Relaxed structures from a DFT study of the ligand transfer F* + SiI4 → I* + SiFI3, which hands I to a top Hf atom (originally bonded to 6 F) on HfF4(100)

They can include metastable forms and reference structures, such as a clean host or a free molecule. Learned potentials proposed many of the starting structures, and made any amorphous part.

A slab (F128Hf32I4Si), relaxed in r2SCAN+rVV10 with the first 54 atoms held:
165
Lattice="12.5099 0 0 -3.1301 12.1119 0 0 0 32.5" pbc="T T F"
F 6.862 3.337 6
F -0.847 4.198 6.009
F -0.958 9.393 6
F 3.844 10.254 6.009
F 12.185 1.041 6.611
F 3.534 3.062 6.595
F 4.365 7.097 6.611
F 8.224 9.118 6.595
F 9.27 5.714 6.898
F 1.45 11.769 6.898
F 7.005 0.626 7.086
F -0.815 6.682 7.086
F 9.272 3.13 7.294
F 1.452 9.186 7.294
Hf 7.364 2.529 7.61
Hf 10.753 4.718 7.566
Hf -0.456 8.585 7.61
Hf 2.933 10.774 7.566
F 1.586 2.205 8.095
F 6.276 8.261 8.095
F 4.196 5.037 8.199
F 8.885 11.093 8.199
F 5.468 2.561 8.308
F 10.158 8.617 8.308
F 11.482 2.902 8.389
F 3.661 8.958 8.389
Hf -0.117 1.059 8.47
Hf 3.429 3.119 8.461
Hf 4.573 7.115 8.47
Hf 8.118 9.175 8.461
F 7.421 4.031 8.985
F -0.319 5.206 9.028
F -0.399 10.087 8.985
F 4.371 11.262 9.028
F 1.973 4.347 9.243
F 6.662 10.404 9.243
F 10.512 0.708 9.254
F 3.602 1.217 9.28
F 8.157 1.512 9.276
F 6.129 6.044 9.302
F 2.691 6.764 9.254
F 8.292 7.274 9.28
F 0.337 7.568 9.277
F -1.691 12.1 9.302
F 9.638 5.04 9.384
F 1.818 11.096 9.384
F 0.243 1.979 10.409
F 4.248 3.604 10.396
Hf 7.881 5.522 10.368
Hf 1.084 5.927 10.354
F 4.932 8.034 10.41
F 8.938 9.661 10.396
Hf 0.06 11.578 10.368
Hf 5.774 11.983 10.354
F 7.157 0.312 11.415
F 0.611 4.203 11.45
F 6.286 4.601 11.415
F 2.782 5.401 11.415
F -0.668 6.358 11.407
F -1.535 10.656 11.411
F 7.469 11.457 11.412
F 4.666 0.4 11.497
F 2.289 0.923 11.518
F 9.432 1.51 11.525
F 8.663 3.914 11.467
F 9.351 6.444 11.509
F 6.979 6.979 11.523
F 1.619 7.566 11.515
F 0.839 9.972 11.461
F 5.3 10.259 11.453
F 0.004 0.391 12.344
Hf 0.915 2.274 12.333
Hf 4.386 4.429 12.314
Hf 5.604 8.326 12.335
Hf 9.075 10.484 12.308
F 2.786 3.084 12.364
F 4.693 6.449 12.351
F 7.47 9.141 12.369
F 5.17 2.576 12.742
F 11.422 2.571 12.712
F 3.602 8.632 12.702
F 9.853 8.627 12.733
Hf 5.956 0.712 13.109
F 7.553 2.065 13.118
Hf 9.431 2.87 13.132
F 10.341 4.754 13.082
Hf 10.656 6.769 13.11
F -0.269 8.126 13.073
Hf 1.61 8.924 13.123
F 2.507 10.812 13.062
F 0.896 3.621 13.927
F 5.698 4.774 13.933
F -0.206 5.79 13.933
F 5.577 9.668 13.932
F -2.122 10.815 13.918
F 4.463 11.825 13.937
F 4.01 0.514 13.978
F 9.733 0.978 14.027
F 1.612 1.223 14.027
F 8.092 4.199 14.011
F 3.177 4.912 13.971
F 8.721 6.59 14.007
F 1.915 7.049 14.027
F 0.261 10.227 14.026
F 7.864 10.976 13.966
F 6.293 7.274 14.05
F 6.06 1.425 15.044
F -1.714 7.51 15.033
F 2.367 9.275 15.035
F 10.182 3.193 15.053
Hf 1.436 5.27 15.081
Hf 7.165 5.693 15.1
Hf 6.112 11.321 15.066
Hf -0.669 11.742 15.083
F 2.298 3.661 16.045
F 7.035 9.717 16.002
F 8.303 0.767 16.138
F -0.18 4.429 16.144
F -2.452 12.1 16.128
F 6.764 3.891 16.17
F 8.915 5.208 16.202
F 5.422 5.954 16.237
F 0.511 6.828 16.172
F -1.093 9.989 16.199
F 4.539 10.461 16.181
F 1.086 11.273 16.191
F 2.826 1.166 16.408
F 2.81 6.073 16.416
F 7.524 7.21 16.437
F 10.579 0 16.462
Hf 6.874 1.997 16.972
Hf 10.464 4.112 16.987
Hf -0.938 8.068 16.972
F 9.553 8.458 17.045
Hf 2.637 10.161 16.974
F 4.872 2.428 17.116
F 3.584 8.303 17.101
F 11.516 2.282 17.159
F 6.196 0.063 17.343
F 8.798 2.887 17.256
F 10.893 6.13 17.346
F 0.951 8.977 17.264
Hf 12.025 0.439 17.83
Hf 7.635 8.825 17.836
Hf 2.868 2.67 17.87
Hf 4.218 6.515 17.858
F 3.88 4.506 18.066
F 5.808 7.764 18.141
F 8.956 10.562 18.115
F 1.291 1.176 18.374
F 1.421 3.744 18.504
F 6.5 10.221 18.509
F 6.882 2.174 18.844
F -1.008 8.272 18.835
F 2.756 10.088 18.847
F 10.514 4.049 18.859
F 3.135 6.829 19.361
F 8.239 7.998 19.42
F 11.149 0.699 19.465
F 3.608 2.033 19.48
I 6.223 5.199 20.046
I 5.202 8.86 21.452
Si 5.44 6.53 22.029
I 3.336 5.55 22.712
I 7.161 6.196 23.705

A slab (F128Hf32I4Si), relaxed in r2SCAN+rVV10 with the first 54 atoms held:
165
Lattice="12.5099 0 0 -3.1301 12.1119 0 0 0 32.5" pbc="T T F"
F 6.862 3.337 6
F -0.847 4.198 6.009
F -0.958 9.393 6
F 3.844 10.254 6.009
F 12.185 1.041 6.611
F 3.534 3.062 6.595
F 4.365 7.097 6.611
F 8.224 9.118 6.595
F 9.27 5.714 6.898
F 1.45 11.769 6.898
F 7.005 0.626 7.086
F -0.815 6.682 7.086
F 9.272 3.13 7.294
F 1.452 9.186 7.294
Hf 7.364 2.529 7.61
Hf 10.753 4.718 7.566
Hf -0.456 8.585 7.61
Hf 2.933 10.774 7.566
F 1.586 2.205 8.095
F 6.276 8.261 8.095
F 4.196 5.037 8.199
F 8.885 11.093 8.199
F 5.468 2.561 8.308
F 10.158 8.617 8.308
F 11.482 2.902 8.389
F 3.661 8.958 8.389
Hf -0.117 1.059 8.47
Hf 3.429 3.119 8.461
Hf 4.573 7.115 8.47
Hf 8.118 9.175 8.461
F 7.421 4.031 8.985
F -0.319 5.206 9.028
F -0.399 10.087 8.985
F 4.371 11.262 9.028
F 1.973 4.347 9.243
F 6.662 10.404 9.243
F 10.512 0.708 9.254
F 3.602 1.217 9.28
F 8.157 1.512 9.276
F 6.129 6.044 9.302
F 2.691 6.764 9.254
F 8.292 7.274 9.28
F 0.337 7.568 9.277
F -1.691 12.1 9.302
F 9.638 5.04 9.384
F 1.818 11.096 9.384
F 0.243 1.979 10.409
F 4.248 3.604 10.396
Hf 7.881 5.522 10.368
Hf 1.084 5.927 10.354
F 4.932 8.034 10.41
F 8.938 9.661 10.396
Hf 0.06 11.578 10.368
Hf 5.774 11.983 10.354
F 7.155 0.311 11.413
F 6.286 4.601 11.416
F 2.781 5.401 11.415
F -0.667 6.36 11.41
F -1.534 10.655 11.412
F 7.47 11.457 11.41
F 4.665 0.399 11.498
F 2.289 0.924 11.518
F 9.433 1.509 11.525
F 8.662 3.913 11.466
F 0.61 4.203 11.45
F 9.35 6.444 11.509
F 6.978 6.979 11.523
F 1.619 7.566 11.517
F 0.84 9.971 11.462
F 5.301 10.259 11.452
F 0.005 0.39 12.342
Hf 0.915 2.274 12.334
Hf 4.386 4.429 12.315
F 4.692 6.448 12.35
Hf 5.604 8.325 12.335
Hf 9.075 10.484 12.308
F 2.785 3.085 12.363
F 7.472 9.14 12.371
F 5.167 2.576 12.743
F 11.422 2.57 12.713
F 3.602 8.631 12.703
F 9.855 8.627 12.733
Hf 5.957 0.712 13.108
F 7.551 2.068 13.111
Hf 9.43 2.872 13.132
F 10.341 4.754 13.078
Hf 10.655 6.768 13.113
F -0.268 8.125 13.08
Hf 1.61 8.923 13.124
F 2.508 10.812 13.065
F 0.896 3.621 13.929
F 5.697 4.774 13.933
F -0.209 5.789 13.94
F 5.576 9.669 13.929
F -2.125 10.815 13.92
F 4.467 11.828 13.931
F 4.013 0.517 13.981
F 9.729 0.987 14.032
F 1.612 1.222 14.027
F 8.092 4.197 14.015
F 3.178 4.91 13.972
F 8.719 6.587 14.008
F 1.917 7.046 14.029
F 0.259 10.231 14.02
F 7.861 10.985 13.957
F 6.291 7.274 14.05
F 6.067 1.424 15.042
F -1.719 7.509 15.038
F 2.361 9.272 15.037
F 10.185 3.201 15.053
Hf 1.437 5.269 15.085
Hf 7.161 5.692 15.104
Hf 6.112 11.322 15.063
Hf -0.667 11.74 15.082
F 2.303 3.656 16.042
F 7.047 9.714 15.98
F 8.306 0.76 16.145
F -2.449 12.095 16.13
F 6.761 3.889 16.17
F -0.175 4.431 16.153
F 8.908 5.208 16.211
F 5.421 5.958 16.241
F 0.512 6.834 16.172
F -1.09 9.984 16.197
F 4.539 10.456 16.172
F 1.088 11.269 16.191
F 10.586 0 16.45
F 2.825 1.16 16.41
F 2.807 6.062 16.43
F 7.522 7.217 16.432
Hf 6.875 1.995 16.971
Hf 10.462 4.113 16.988
Hf -0.935 8.067 16.978
Hf 2.641 10.158 16.975
F 4.872 2.423 17.1
F 3.585 8.299 17.095
F 9.555 8.457 17.057
F 11.515 2.283 17.154
F 6.197 0.06 17.344
F 8.798 2.882 17.254
F 10.893 6.128 17.347
F 0.952 8.981 17.276
Hf 12.022 0.442 17.827
Hf 7.628 8.833 17.821
Hf 2.875 2.668 17.866
Hf 4.215 6.516 17.871
F 3.908 4.498 18.071
F 5.809 7.766 18.142
F 8.952 10.564 18.117
F 1.285 1.186 18.374
F 1.441 3.756 18.506
F 6.485 10.24 18.458
F 6.866 2.181 18.842
F -1 8.261 18.843
F 2.782 10.081 18.848
F 10.515 4.043 18.86
F 11.122 0.699 19.45
F 3.109 6.826 19.354
F 8.211 8.012 19.421
F 3.628 2.013 19.463
I 6.206 5.185 20.05
I 5.24 8.895 21.407
Si 6.199 6.766 22.015
I 8.493 6.943 22.756
I 4.831 5.66 23.688

A slab (F128Hf32I4Si), relaxed in r2SCAN+rVV10 with the first 54 atoms held:
165
Lattice="12.5099 0 0 -3.1301 12.1119 0 0 0 32.5" pbc="T T F"
F 6.862 3.337 6
F -0.847 4.198 6.009
F -0.958 9.393 6
F 3.844 10.254 6.009
F 12.185 1.041 6.611
F 3.534 3.062 6.595
F 4.365 7.097 6.611
F 8.224 9.118 6.595
F 9.27 5.714 6.898
F 1.45 11.769 6.898
F 7.005 0.626 7.086
F -0.815 6.682 7.086
F 9.272 3.13 7.294
F 1.452 9.186 7.294
Hf 7.364 2.529 7.61
Hf 10.753 4.718 7.566
Hf -0.456 8.585 7.61
Hf 2.933 10.774 7.566
F 1.586 2.205 8.095
F 6.276 8.261 8.095
F 4.196 5.037 8.199
F 8.885 11.093 8.199
F 5.468 2.561 8.308
F 10.158 8.617 8.308
F 11.482 2.902 8.389
F 3.661 8.958 8.389
Hf -0.117 1.059 8.47
Hf 3.429 3.119 8.461
Hf 4.573 7.115 8.47
Hf 8.118 9.175 8.461
F 7.421 4.031 8.985
F -0.319 5.206 9.028
F -0.399 10.087 8.985
F 4.371 11.262 9.028
F 1.973 4.347 9.243
F 6.662 10.404 9.243
F 10.512 0.708 9.254
F 3.602 1.217 9.28
F 8.157 1.512 9.276
F 6.129 6.044 9.302
F 2.691 6.764 9.254
F 8.292 7.274 9.28
F 0.337 7.568 9.277
F -1.691 12.1 9.302
F 9.638 5.04 9.384
F 1.818 11.096 9.384
F 0.243 1.979 10.409
F 4.248 3.604 10.396
Hf 7.881 5.522 10.368
Hf 1.084 5.927 10.354
F 4.932 8.034 10.41
F 8.938 9.661 10.396
Hf 0.06 11.578 10.368
Hf 5.774 11.983 10.354
F 7.157 0.313 11.415
F 0.611 4.203 11.45
F 6.286 4.601 11.415
F 2.781 5.401 11.415
F -0.668 6.359 11.407
F -1.535 10.656 11.411
F 7.469 11.457 11.412
F 4.666 0.4 11.497
F 2.289 0.923 11.518
F 9.432 1.51 11.524
F 8.663 3.913 11.466
F 9.351 6.444 11.509
F 6.978 6.979 11.523
F 1.619 7.566 11.515
F 0.839 9.972 11.462
F 5.301 10.259 11.453
F 0.004 0.39 12.344
Hf 0.915 2.274 12.334
Hf 4.386 4.429 12.314
Hf 5.604 8.326 12.335
Hf 9.075 10.484 12.308
F 2.786 3.083 12.363
F 4.692 6.448 12.35
F 7.47 9.141 12.369
F 5.17 2.575 12.742
F 11.422 2.57 12.712
F 3.603 8.632 12.702
F 9.853 8.627 12.733
Hf 5.956 0.711 13.109
F 7.553 2.065 13.119
Hf 9.431 2.87 13.132
F 10.341 4.754 13.081
Hf 10.656 6.769 13.11
F -0.269 8.126 13.073
Hf 1.61 8.924 13.123
F 2.506 10.812 13.062
F 0.896 3.621 13.927
F 5.697 4.773 13.933
F -0.207 5.79 13.934
F 5.577 9.667 13.933
F -2.122 10.815 13.919
F 4.465 11.825 13.935
F 4.009 0.514 13.977
F 9.733 0.98 14.028
F 1.61 1.223 14.027
F 8.092 4.2 14.01
F 3.176 4.911 13.97
F 8.721 6.59 14.007
F 1.916 7.049 14.027
F 6.293 7.274 14.05
F 0.261 10.226 14.027
F 7.864 10.976 13.965
F 6.058 1.424 15.043
F -1.714 7.511 15.033
F 2.369 9.275 15.034
F 10.18 3.194 15.053
Hf 1.436 5.27 15.082
Hf 7.165 5.692 15.1
Hf 6.112 11.321 15.066
Hf -0.669 11.741 15.083
F 2.297 3.66 16.044
F 7.036 9.718 16.004
F 8.304 0.769 16.137
F -0.179 4.429 16.144
F -2.452 12.099 16.128
F 6.764 3.888 16.167
F 8.912 5.205 16.204
F 5.424 5.954 16.239
F 0.511 6.828 16.173
F -1.093 9.99 16.201
F 4.541 10.462 16.181
F 1.088 11.273 16.191
F 2.825 1.164 16.409
F 2.812 6.074 16.414
F 7.524 7.212 16.435
F 10.578 0.001 16.461
Hf 6.874 1.996 16.972
Hf 10.464 4.111 16.987
Hf -0.936 8.067 16.973
F 9.555 8.458 17.047
Hf 2.639 10.161 16.974
F 4.871 2.426 17.114
F 3.588 8.305 17.1
F 11.516 2.282 17.156
F 6.197 0.063 17.345
F 8.798 2.885 17.256
F 10.893 6.128 17.344
F 0.952 8.977 17.263
Hf 12.024 0.44 17.829
Hf 7.635 8.822 17.837
Hf 2.868 2.669 17.87
Hf 4.216 6.515 17.859
F 3.882 4.505 18.061
F 5.811 7.756 18.145
F 8.952 10.562 18.117
F 1.291 1.176 18.375
F 1.425 3.747 18.507
F 6.496 10.216 18.509
F 6.877 2.183 18.843
F -1 8.268 18.836
F 2.755 10.089 18.846
F 10.516 4.047 18.859
F 3.119 6.829 19.352
F 8.236 7.996 19.422
F 11.137 0.702 19.458
F 3.614 2.034 19.478
I 6.201 5.206 20.076
I 5.186 8.868 21.455
Si 5.392 6.539 22.048
I 3.271 5.578 22.703
I 7.081 6.195 23.755

A slab (F127Hf32I), relaxed in r2SCAN+rVV10 with the first 54 atoms held:
160
Lattice="12.5099 0 0 -3.1301 12.1119 0 0 0 32.5" pbc="T T F"
F 6.862 3.337 6
F -0.847 4.198 6.009
F -0.958 9.393 6
F 3.844 10.254 6.009
F 12.185 1.041 6.611
F 3.534 3.062 6.595
F 4.365 7.097 6.611
F 8.224 9.118 6.595
F 9.27 5.714 6.898
F 1.45 11.769 6.898
F 7.005 0.626 7.086
F -0.815 6.682 7.086
F 9.272 3.13 7.294
F 1.452 9.186 7.294
Hf 7.364 2.529 7.61
Hf 10.753 4.718 7.566
Hf -0.456 8.585 7.61
Hf 2.933 10.774 7.566
F 1.586 2.205 8.095
F 6.276 8.261 8.095
F 4.196 5.037 8.199
F 8.885 11.093 8.199
F 5.468 2.561 8.308
F 10.158 8.617 8.308
F 11.482 2.902 8.389
F 3.661 8.958 8.389
Hf -0.117 1.059 8.47
Hf 3.429 3.119 8.461
Hf 4.573 7.115 8.47
Hf 8.118 9.175 8.461
F 7.421 4.031 8.985
F -0.319 5.206 9.028
F -0.399 10.087 8.985
F 4.371 11.262 9.028
F 1.973 4.347 9.243
F 6.662 10.404 9.243
F 10.512 0.708 9.254
F 3.602 1.217 9.28
F 8.157 1.512 9.276
F 6.129 6.044 9.302
F 2.691 6.764 9.254
F 8.292 7.274 9.28
F 0.337 7.568 9.277
F -1.691 12.1 9.302
F 9.638 5.04 9.384
F 1.818 11.096 9.384
F 0.243 1.979 10.409
F 4.248 3.604 10.396
Hf 7.881 5.522 10.368
Hf 1.084 5.927 10.354
F 4.932 8.034 10.41
F 8.938 9.661 10.396
Hf 0.06 11.578 10.368
Hf 5.774 11.983 10.354
F 7.161 0.303 11.425
F 6.281 4.603 11.408
F 2.767 5.397 11.439
F -0.659 6.368 11.417
F 0.849 9.955 11.436
F 5.306 10.261 11.445
F -1.53 10.658 11.426
F 7.476 11.46 11.404
F 4.665 0.39 11.501
F 2.288 0.922 11.523
F 9.437 1.51 11.525
F 8.663 3.913 11.457
F 0.602 4.2 11.459
F 9.351 6.446 11.511
F 6.976 6.983 11.509
F 1.626 7.565 11.507
F 0.007 0.392 12.349
Hf 0.911 2.276 12.339
Hf 4.385 4.428 12.32
Hf 5.608 8.327 12.327
Hf 9.072 10.484 12.306
F 2.778 3.082 12.359
F 4.682 6.448 12.355
F 7.478 9.142 12.365
F 5.162 2.57 12.723
F 11.423 2.567 12.742
F 3.608 8.629 12.693
F 9.875 8.635 12.736
Hf 5.961 0.718 13.112
F 7.546 2.075 13.093
Hf 9.418 2.883 13.13
F 10.347 4.753 13.07
Hf 10.65 6.765 13.124
F -0.249 8.104 13.118
Hf 1.62 8.914 13.104
F 2.518 10.808 13.055
F 5.7 4.77 13.907
F -0.205 5.775 13.949
F 5.566 9.694 13.91
F 0.241 10.263 13.912
F 7.851 10.99 13.947
F 4.042 0.529 13.985
F 9.71 0.987 14.031
F 1.627 1.208 14.039
F 0.91 3.606 13.961
F 8.082 4.219 13.997
F 3.184 4.826 14.041
F 8.72 6.597 14.004
F 1.944 7.001 14.01
F 6.318 7.304 14.008
F -2.16 10.827 13.95
F 4.432 11.851 13.995
F 6.072 1.52 15.038
F 2.321 9.238 15.012
Hf -0.635 11.706 15.042
F 10.133 3.217 15.058
Hf 1.436 5.276 15.1
Hf 7.132 5.722 15.11
F -1.724 7.476 15.053
Hf 6.114 11.314 15.069
F 7.049 9.719 15.979
F 5.325 6.089 16.064
F -1.078 9.946 16.125
F 1.087 11.196 16.131
F 0.825 0.013 16.247
F 8.363 0.785 16.182
F 2.094 3.598 16.229
F 6.76 3.923 16.154
F -0.223 4.455 16.162
F 8.894 5.238 16.203
F 0.519 6.832 16.183
F 4.556 10.46 16.183
F 2.984 1.137 16.364
F 7.506 7.224 16.441
F 7.507 12.098 16.421
F 2.819 5.969 16.466
Hf 6.925 2.019 16.956
Hf 10.428 4.149 16.98
Hf -0.947 8.073 16.993
Hf 2.656 10.12 16.977
F 11.388 2.27 17.069
F 4.889 2.606 17.113
F 3.574 8.294 17.11
F 9.545 8.489 17.057
F 6.156 0.099 17.204
F 8.771 2.934 17.322
F 0.943 8.974 17.29
F 10.872 6.151 17.379
Hf 12.023 0.494 17.791
Hf 3.024 2.566 17.806
Hf 4.292 6.431 17.924
Hf 7.607 8.841 17.854
F 8.976 10.634 18.106
F 1.161 1.7 18.212
F 5.808 7.821 18.153
F 3.267 4.43 18.379
F 5.668 5.251 18.5
F 6.519 10.305 18.459
F 6.816 2.069 18.821
F 10.665 4.022 18.837
F -1.017 8.301 18.85
F 2.711 10.231 18.84
F 3.533 1.683 19.379
F 8.25 8.079 19.445
F 11.338 0.785 19.502
I 2.997 7.083 20.217

A slab (F128Hf32I4Si), relaxed in r2SCAN+rVV10 with the first 54 atoms held:
165
Lattice="12.5099 0 0 -3.1301 12.1119 0 0 0 32.5" pbc="T T F"
F 6.862 3.337 6
F -0.847 4.198 6.009
F -0.958 9.393 6
F 3.844 10.254 6.009
F 12.185 1.041 6.611
F 3.534 3.062 6.595
F 4.365 7.097 6.611
F 8.224 9.118 6.595
F 9.27 5.714 6.898
F 1.45 11.769 6.898
F 7.005 0.626 7.086
F -0.815 6.682 7.086
F 9.272 3.13 7.294
F 1.452 9.186 7.294
Hf 7.364 2.529 7.61
Hf 10.753 4.718 7.566
Hf -0.456 8.585 7.61
Hf 2.933 10.774 7.566
F 1.586 2.205 8.095
F 6.276 8.261 8.095
F 4.196 5.037 8.199
F 8.885 11.093 8.199
F 5.468 2.561 8.308
F 10.158 8.617 8.308
F 11.482 2.902 8.389
F 3.661 8.958 8.389
Hf -0.117 1.059 8.47
Hf 3.429 3.119 8.461
Hf 4.573 7.115 8.47
Hf 8.118 9.175 8.461
F 7.421 4.031 8.985
F -0.319 5.206 9.028
F -0.399 10.087 8.985
F 4.371 11.262 9.028
F 1.973 4.347 9.243
F 6.662 10.404 9.243
F 10.512 0.708 9.254
F 3.602 1.217 9.28
F 8.157 1.512 9.276
F 6.129 6.044 9.302
F 2.691 6.764 9.254
F 8.292 7.274 9.28
F 0.337 7.568 9.277
F -1.691 12.1 9.302
F 9.638 5.04 9.384
F 1.818 11.096 9.384
F 0.243 1.979 10.409
F 4.248 3.604 10.396
Hf 7.881 5.522 10.368
Hf 1.084 5.927 10.354
F 4.932 8.034 10.41
F 8.938 9.661 10.396
Hf 0.06 11.578 10.368
Hf 5.774 11.983 10.354
F 7.154 0.302 11.407
F 6.286 4.602 11.416
F 2.781 5.401 11.414
F -0.665 6.366 11.413
F -1.535 10.657 11.412
F 7.47 11.456 11.412
F 4.66 0.396 11.502
F 2.288 0.925 11.518
F 9.441 1.512 11.519
F 8.662 3.92 11.473
F 0.611 4.204 11.455
F 9.355 6.447 11.503
F 6.98 6.98 11.521
F 1.615 7.564 11.521
F 0.837 9.964 11.456
F 5.304 10.258 11.452
F 0.002 0.393 12.345
Hf 0.915 2.273 12.334
Hf 4.387 4.429 12.313
F 4.695 6.446 12.347
Hf 5.606 8.325 12.335
Hf 9.075 10.484 12.309
F 2.784 3.087 12.368
F 7.474 9.139 12.371
F 5.167 2.574 12.729
F 11.424 2.578 12.713
F 3.604 8.627 12.704
F 9.856 8.627 12.74
Hf 5.962 0.714 13.105
F 7.555 2.066 13.073
Hf 9.43 2.869 13.133
F 10.327 4.756 13.089
Hf 10.649 6.766 13.115
F -0.268 8.121 13.11
Hf 1.611 8.926 13.12
F 2.515 10.811 13.051
F 0.902 3.609 13.941
F 5.699 4.767 13.936
F -0.204 5.774 13.92
F 5.583 9.672 13.929
F -2.124 10.819 13.919
F 4.462 11.833 13.944
F 4.034 0.522 14.003
F 9.73 0.984 14.025
F 1.615 1.216 14.028
F 3.179 4.92 13.973
F 8.692 6.572 13.984
F 1.922 7.048 14.035
F 6.284 7.276 14.048
F 0.267 10.247 14.004
F 7.866 10.981 13.963
F 8.083 4.164 14.051
F 6.094 1.485 15.017
F -1.755 7.467 15.049
F 2.375 9.277 15.026
F 10.196 3.199 15.052
Hf 1.432 5.27 15.076
Hf 7.155 5.692 15.107
Hf 6.12 11.318 15.071
Hf -0.667 11.739 15.084
F 2.341 3.682 16.049
F 7.057 9.721 16.008
F 8.321 0.775 16.137
F 0.483 6.826 16.144
F 6.748 3.943 16.227
F -0.164 4.429 16.157
F 8.929 5.229 16.194
F 5.373 6.015 16.203
F -1.097 9.951 16.165
F 4.548 10.459 16.165
F 1.05 11.253 16.204
F -2.431 12.065 16.159
F 2.826 1.176 16.405
F 7.509 7.218 16.435
F 10.584 0.01 16.456
F 2.761 6.079 16.47
Hf 6.895 2.005 16.956
Hf 10.468 4.118 16.98
Hf -0.943 8.061 16.987
Hf 2.637 10.171 16.959
F 11.519 2.277 17.104
F 4.888 2.422 17.086
F 3.651 8.329 17.118
F 9.55 8.452 17.104
F 6.178 0.063 17.238
F 0.973 8.95 17.233
F 8.793 2.905 17.252
F 10.902 6.119 17.387
Hf 12.026 0.463 17.826
Hf 2.929 2.686 17.865
Hf 4.19 6.525 17.853
Hf 7.596 8.792 17.858
F 4.098 4.515 18.108
F 8.836 10.582 18.125
F 5.89 7.511 18.287
F 1.277 1.271 18.352
F 1.573 3.857 18.521
F 6.322 10.084 18.459
F 6.891 1.986 18.827
F 10.582 3.967 18.844
F -0.951 8.317 18.841
F 2.714 10.142 18.829
F 11.145 0.75 19.453
F 3.651 1.99 19.455
F 8.245 8.149 19.503
I 7.166 4.877 20.232
I 2.896 6.879 20.173
F 10.139 6.32 20.291
Si 9.159 5.732 21.38
I 10.278 3.887 22.465
I 8.583 7.475 22.948
